Calculated properties

## (0001)-oriented Ag6Au8Pt surface (R-3, no. 148), t_film = 11.6 Å
DFT-PBEsol results
E_surf: 1.08 J/m^2

## (110)-oriented LaBa3S4 surface (P2/c, no. 13), t_film = 11.1 Å
DFT-r2SCAN results
mean nearest-neighbour distance: 2.981 angstrom
film thickness measured between the outermost atomic centers: 9.861 angstrom
shortest nearest-neighbor distance: 2.792 angstrom

## ordered GeS0.5Te0.5 (Cc, no. 9), point defect O_i (q = 0), cell size N_atoms = 32
DFT-HSE06 results
computed largest energy gap near the Fermi level: 0.290 eV
computed electronic gap between occupied and empty levels: 0.000 eV

## NbI3Br (C2/m, no. 12)
r2SCAN+D3(BJ) results
remark: doubtful
hole effective mass (harmonic mean over directions): 0.752 m₀

## HfTl2Br2I4 (C2/m, no. 12)
DFT-HSE06 results
computed bandgap: 3.09 eV

## Ag2BeSiS4 (I-4, no. 82)
HISS results
computed largest energy gap near the Fermi level: 3.999 eV
computed electronic gap between occupied and empty levels: 3.999 eV

## Ti2CoSe4, (110) thin film, approximately 10 Å thick
DFT-r2SCAN results
remark: doubtful
electron work function: 4.82 eV

## (110)-oriented ordered Hf0.8Ti0.2Zn surface (P4/mmm, no. 123), t_film = 6.8 Å
r2SCAN+SOC results
remark: doubtful: it includes the strain energy of another functional's geometry
E_surf: 1.96 J/m^2

## Mg2AuAg (Fm-3m)
DFT (LDA) results
remark: doubtful: it includes the strain energy of another functional's geometry
formation energy from the elements: -0.46 eV atom⁻¹

## AuRhNb6 (Pm-3, no. 200), point defect Pt_Au, 1 out of 4
DFT-PBEsol results
mean density of states in a window of roughly ±0.4 eV centred on EF: 1.021 states/eV per atom

## Pt5Al (P-62m), neutral Pt vacancy (next to 2 Al and 10 Pt), 36-atom cell
r2SCAN+SOC results
mean density of states in a window of roughly ±0.4 eV centred on EF: 0.845 states/eV per atom

## ScZrN2 (R-3m), (10-10) surface, 9.2 Å film
DFT-r2SCAN results
electron work function: 3.98 eV